DFT results

With r2SCAN with half a core hole, we obtain for an O atom (neighbours Ga at 1.87 Å (which has 4 O), In at 2.11 Å (4 O), In at 2.12 Å (5 O); 3.29 Å from the defect) at an O vacancy (charge 0; the missing O was bonded to 3 In and 1 Ga; nearest metals In at 1.6 Å, In at 2.2 Å, In at 2.5 Å, Ga at 2.6 Å and Zn at 3.4 Å) in InGaZnO₄ (amorphous, low density, 4.75 g/cm³) (spectrum broadened by 1 eV, photon energies calibrated using the experimental ZnO peak) (remark: not checked against measurements; a learned potential made the glass) an O K-edge absorption cross section at the 1st of 2 peaks of 1.26 Mb and a σ_abs at O K-edge peak 2 of 2 of 0.69 Mb.